With r2SCAN+rVV10, we obtain for bcc Na(100)/hexagonal LiPd(10-10) a shortest distance across of 2.66 Å.

Calculations on hexagonal Ti2GaC(10-10)/c-BN(110) with r2SCAN+rVV10 yield a shortest distance across of 2.05 Å and an interface dipole of -0.536 eV.

Calculations on P63/mmc Ho(0001) on R-3m Ba3V2O8(0001) with r2SCAN+rVV10 yield a shortest distance across of 2.19 Å and an interface dipole of 2.63 eV.

Calculations on Pm-3m HoMg(100) on Cmc21 Y3GaO6(110) with r2SCAN+rVV10 yield a shortest distance across of 2.02 Å and an interface dipole of 0.914 eV.

With r2SCAN+rVV10, we obtain for P63/mmc Sr(0001) on P21/c Ba2TiO4(001) a shortest distance across of 2.43 Å and an interface dipole of 2.21 eV.

Calculations on cubic YZn(110)/orthorhombic PtO2(010) with r2SCAN+rVV10 yield a shortest distance across of 1.91 Å and an interface dipole of -3.76 eV.

Calculations on trigonal Sb2Te(0001)/monoclinic In6S7(100) with r2SCAN+rVV10 yield a shortest distance across of 3.13 Å and an interface dipole of -0.0763 eV.

Calculations on Fm-3m Pt(111) on P41212 SiO2(101) with r2SCAN+rVV10 yield a shortest distance across of 2.18 Å and an interface dipole of -2.03 eV.

With r2SCAN+rVV10, we obtain for tetragonal Ta2Si(101)/orthorhombic Li2PdO2(011) a shortest distance across of 1.89 Å and an interface dipole of 0.651 eV.

With r2SCAN+rVV10, we obtain for hexagonal Hf(10-10)/tetragonal Ba2HfS4(001) a shortest distance across of 2.44 Å and an interface dipole of 1.55 eV.

Calculations on hexagonal Hf(0001)/orthorhombic AlInN2(010) [wurtzite (10-10)] with r2SCAN+rVV10 yield a shortest distance across of 2.02 Å and an interface dipole of 0.320 eV.

With r2SCAN+rVV10, we obtain for tetragonal TaO2(100)/orthorhombic SrN6(011) a shortest distance across of 2.14 Å and an interface dipole of 0.782 eV.